compound & symmetry & functional & result \\
\hline
Co1 Gd2 O5 Ra1 & Immm, No. 71 & r2SCAN+U & average volume per atom 15 Å³ per atom \\
Ba2CeZrS6 & P21/c & r2SCAN+rVV10 & average net Bader charge per Ba atom 1.53 e; average net Bader charge per Ce atom 1.95 e; average net Bader charge per Zr atom 2.22 e; average net Bader charge per S atom -1.21 e \\
B2 Co1 Nb2 & P4/mbm, No. 127 & DFT (r2SCAN) & average Bader volume per Nb atom 12.2 Å³; average Bader volume per Co atom 12.0 Å³; average Bader volume per B atom 10.1 Å³ \\
Eu1 F6 K2 & Immm, No. 71 & DFT (r2SCAN) & average volume per atom 17 Å³ per atom \\